Simulation summary

formula & symmetry & system & method & remark & theoretical VBM–CBM gap [eV] & experiment \\
\hline
BeCdZn2S4 & R3m, rhombohedral & under biaxial strain of -1.5% in the (0001) plane & HSE06 hybrid DFT & - & 2.77 & - \\
Pb3SnS3Se & R3m, rhombohedral & - & mBJ & doubtful: the cell may not be fully relaxed & 0.78 & - \\
ZnAlSbSe & R3m, rhombohedral & - & r2SCAN+D3(BJ)-ATM & - & 0.60 & - \\
Ta2CB & P-6m2 & - & HSE03 & - & 0.00 & - \\
Ti4S5Te3 & P3m1, trigonal & - & MVS & - & 0.00 & - \\
Al3NAs2 & I-4m2, tetragonal & (001)-plane biaxial strain: +4.5%, cell clamped out of plane & revM11 & - & 5.75 & - \\
Cs3In2I5 & C2/m, monoclinic & - & evGW0@r2SCAN & - & 3.78 & - \\
Y4GaPS2 & P2/m, monoclinic & - & GGA-PBEsol & - & 0.00 & - \\
YGaCO & R-3m, rhombohedral & under uniaxial strain of -4.5% in the [1-100] direction & HSE06 hybrid DFT & - & 1.19 & - \\
SrHfAu2 & P4/mmm, tetragonal & - & HSE06 hybrid DFT & - & 0.00 & - \\
SbBr3 (antimony tribromide) & P-1, triclinic & at a pressure of 4 GPa & rVV10 & - & 1.88 & - \\
Ba2ZnO3 & Pnma, orthorhombic & in the Sr2ZnO3 lattice & DFT-LDA & - & 2.45 & - \\
V2CGe & R-3m, rhombohedral & - & HSE06 hybrid DFT & - & 0.00 & V2CGe (MAX phase, P63/mmc): band gap 0 eV (a metal, no gap) \\
Sr3OSe2 & P-3m1, trigonal & in the Sr3OS2 lattice & HSE06 hybrid DFT & - & 2.81 & - \\
MgGaAlSe2STe & P1, triclinic & - & HSE06 hybrid DFT & - & 2.87 & - \\
NbSe2 (niobium diselenide) & P63/mmc, hexagonal & - & SCAN+rVV10 & - & 0.00 & band gap 0 eV (a metal, no gap) \\